First-principles data

According to r²SCAN, bct In (P = 2 GPa) has a D(E) averaged from about 0.2 eV below to about 0.2 eV above EF of 0.413 states/eV per atom and a Fermi velocity averaged over the Fermi surface of 15.98 10⁵ m/s.